crystal, system, functional, remark, result
SiI2(CH3)2 + HI → SiI3CH3 + CH4 (gas-phase protonolysis), -, CCSD(T)//ωB97X-D3(BJ), "the same calculation in ωB97M-V missed its lab check on activation energies; its basis overbinds saddles with such heavy atoms, so the barrier is probably too low", "activation enthalpy at 298 K (from separated reactants, singlet path) 192.2 kJ/mol"
an O vacancy near the interface of monoclinic HfO2(001) on amorphous SiO2, "0.8 Å into the monoclinic HfO2 from interface 2, total charge 0, reaction: among the atoms of the O vacancy + H2, a step that forms Hf-H", r²SCAN, "one path at one site in one model; a more direct path may be much lower; the start was held apart, and is no minimum; a doubtful saddle; no saddle lies above both ends; only H's modes are counted; not checked against measurements", zero-point correction to the forward barrier (with hydrogen) 0.000 eV; zero-point correction to the forward barrier (with deuterium) 0.000 eV; zero-point correction to the reverse barrier (with hydrogen) -0.033 eV; zero-point correction to the reverse barrier (with deuterium) -0.023 eV; zero-point correction to the reaction energy (with hydrogen) 0.033 eV; zero-point correction to the reaction energy (with deuterium) 0.023 eV
the aqueous cleavage of the Si-Si bond of SiH(SiH3)F-SiH3 (a cluster model of silicon) by NH2O⁻, "3 further explicit waters, etchant at 1 mol/L, associative path", ωB97M-V/SMD//B3LYP-D4, this method missed its lab check, "Gibbs energy of the reactant complex relative to the separated reactants (25 °C) 20.6 kJ/mol; Gibbs energy of the first intermediate relative to the separated reactants (adduct, 25 °C) -40.9 kJ/mol; Gibbs energy of the second intermediate relative to the separated reactants (with the bond broken and a new group on the center, 25 °C) 2.4 kJ/mol; Gibbs energy of the third transition state relative to the separated reactants (Si-O forms, 25 °C) 12.2 kJ/mol; Gibbs energy of the third intermediate relative to the separated reactants (with the bond broken and a new group on the center, 25 °C) 12.0 kJ/mol; Gibbs energy of the product complex relative to the separated reactants (25 °C) -140.5 kJ/mol"
a single Pt adatom on Au(100), -, RPBE, the same calculation in r2SCAN+rVV10 missed its lab check on metal adatoms, adsorption energy from the free atom (negative if bound) -3.859 eV